Computed values

When a (10-10)-oriented SrCaMg₄ surface (P6₃mc) (16.5 Å film) is calculated with r2SCAN, the density of states within about 0.2 eV of the Fermi level is 0.729 states/eV per atom. We ran PBEsol on a (010)-oriented Hf₂NiCu surface (Amm2) (6.4 Å film) and found that its density of states within about 0.2 eV of the Fermi level is 1.046 states/eV per atom. We ran PBE on a (100)-oriented orthorhombic MnCoSi surface (Pnma) (11.4 Å film) and found that its density of states within about 0.2 eV of the Fermi level is 0.580 states/eV per atom, its spin polarisation near the Fermi level is -15.75 % and its largest spin moment on one atom is 3.366 μB. When a (100)-oriented CoPtGe₂ surface (Pmn2₁) (7.2 Å film) is calculated with r2SCAN+rVV10, the density of states within about 0.2 eV of the Fermi level is 0.673 states/eV per atom. We ran PBE on a (001)-oriented slab of NiFe (about 9 Å thick ({110} on the underlying cubic axes), with Cu for the outermost Fe) and found that its density of states within about 0.2 eV of the Fermi level is 1.030 states/eV per atom, its spin polarisation near the Fermi level is -66.93 % and its largest spin moment on one atom is 2.773 μB. When the (010) surface of TiSi (Cmmm) (10.3 Å film) is calculated with LDA, the density of states within about 0.2 eV of the Fermi level is 0.770 states/eV per atom. We ran optB88-vdW on Ti₂AgIn (P4mm) and found that its density of states within about 0.2 eV of the Fermi level is 0.989 states/eV per atom and its mean Fermi velocity is 2.602 10⁵ m/s. We ran PBEsol on the (100) surface of LaNiBP (P4/nmm) (10.1 Å film) and found that its density of states within about 0.2 eV of the Fermi level is 0.434 states/eV per atom.